Crystal & Space group & Case & Theory & Remark & Result \\
\hline
an O vacancy with added 2 H near the interface of amorphous Al2O3 on β-Ga2O3(-201) & - & 1.1 Å into the amorphous Al2O3 from interface 1 & r2SCAN meta-GGA & one site in one model; includes a wider rearrangement of the stack; not checked against measurements & binding energy (positive if bound) relative to 2 free H atoms (Fermi level at the CBM of β-Ga2O3) 4.62 eV \\
the gas-phase ion-pair formation e⁻ + HfCl4(C2H4) → HfCl3(C2H4)⁺ + Cl⁻ + e⁻ & - & - & B2GP-PLYP-D3(BJ)//ωB97X-D3(BJ) & not checked against measurements & reaction threshold energy from thermochemistry at 0 K 7.74 eV \\
amorphous 2:2:1 indium-gallium-zinc oxide & - & O atom (bonded to 2 In and 1 Ga; 3.55 Å from the defect) at interstitial H (charge +1; as a hydroxyl; nearest metals Ga at 2.5 Å, Ga at 2.5 Å, In at 2.6 Å, Ga at 2.7 Å and In at 3.1 Å) & r2SCAN meta-GGA & not checked against measurements; a learned potential made the glass; without the cell's charged background, about 0.2 eV higher per unit of positive charge; with the core hole its sign may differ & O 1s BE shift (initial state only) vs. mean O BE of the defect-free film 0.30 eV; initial-state O 1s core-level binding energy shift relative to the same atom in the defect-free structure -0.10 eV \\
gaseous [V(NEtMe)4]2 & - & - & ωB97M(2)//PBE0-D3(BJ) & a ground state's spin is unsure & energy of the triplet relative to the singlet 0.2 kJ/mol \\
TaSi2 & P6_222, no. 180 & silver atom occupying a silicon lattice site (Ag_Si), element-rich limits at μ_i = μ_i(pure element) or where a vacancy formation energy reaches zero, other compounds neglected & RPBE on r2SCAN geometries & not checked against measurements & Ag impurity formation energy in the Ta-rich limit, referenced to bulk Ag 1.20 eV; Ag impurity formation energy in the Si-rich limit, referenced to bulk Ag 1.87 eV \\
bare Ru(0001) & - & reaction [C5H14NSi]* + Hf(MeCp)2Me(OMe) → Me* + [C5H14NSi]Hf(MeCp)2(OMe)* (Hf(MeCp)2Me(OMe) = methoxo(methyl)bis(methylcyclopentadienyl)hafnium) at a full inhibitor layer of (dimethylamino)trimethylsilane (bound by SiMe3(NMe2) → SiC5H14N* + ½ H2; 1.9 per nm²), 1.57 nm² cell & rev-vdW-DF2//r2SCAN+rVV10 & not checked against measurements; from a constrained structure, not a true saddle & transition-state energy relative to the separated reactants 2.04 eV; activation barrier from the adsorbed state 2.61 eV \\
σ-Nb2Al & - & - & rev-vdW-DF2 & - & volume 17.0 Å³/atom \\
amorphous Al2O3 on an amorphous SiO2 substrate & - & O atom (bonded to 3 Al at 1.80 to 1.87 Å; 2.7 Å from the defect's centre; 4.6 Å into the amorphous Al2O3 from the interface) at an O vacancy (charge +2; 4.4 Å into the amorphous Al2O3 from the interface) in a stack & PBEsol ΔSCF on HSE06 geometries & atoms' shifts narrowly missed their lab check; one small model of the interface; includes a wider rearrangement of the stack & E_B − ⟨E_B⟩ for O 1s (average taken inside the amorphous Al2O3 without the defect) 1.67 eV; initial-state part of ΔE_B(O 1s) w.r.t. the mean E_B of interior sites in amorphous Al2O3 with the defect absent 1.76 eV; total minus initial-state O 1s BE shift, both measured from the mean line inside the amorphous Al2O3 with the defect absent -0.09 eV \\
HCl adsorbed on Rh(111) precovered with 6.0 N per nm² & - & 1.01 nm² cell & optB88-vdW//rev-vdW-DF2 & the same calculation in rev-vdW-DF2 missed its lab check on clean surfaces; the layer has a lower arrangement that the search missed & E_ad (negative = bound) -0.56 eV; ΔE_ads relative to the clean surface (positive = weaker adsorption) -0.21 eV \\
ferroelectric LiTaO3 & R3c & P on O's site, with the pure elements as reservoirs & HSE06 hybrid DFT & not checked against measurements & defect formation energy of the +5 charge state for E_F at the valence band edge -10.79 eV; defect formation energy of the +3 charge state for E_F at the valence band edge -4.50 eV; defect formation energy of the -1 charge state for E_F at the valence band edge 11.66 eV \\
gaseous SiHCl3 & - & name: trichlorosilane (TCS) & ωB97M-V//ωB97X-D3(BJ) & - & vertical ionization energy 11.85 eV; first adiabatic ionization energy 11.30 eV; adiabatic EA 0.42 eV \\
P42/nmc tetragonal HfO2, Dy on 18.8% of cation sites, compensating O vacancies on 4.69% of O sites & - & unstressed, disorder represented by a single Hf26Dy6O61 quasirandom cell & DFT (PBEsol) & not checked against measurements; the tetragonal cell is distorted, and is tetragonal only on average; nearer to cubic than to tetragonal & shortest edge length of the pseudo-cubic unit cell 5.106 Å; second-longest pseudocubic lattice parameter 5.116 Å; longest pseudocubic lattice parameter 5.138 Å \\